DFT results

formula	symmetry	functional	result	measured
rock salt barium oxide	Fm3̄m, No. 225	GW (G0W0@LDA)	theoretical band gap E_g 3.4 eV	band gap = 3.8 eV (cubic, 300 K)
AlInAu₃La	P2/m, No. 10	PBE	DOS within ~0.2 eV of E_F 0.458 states/eV per atom	-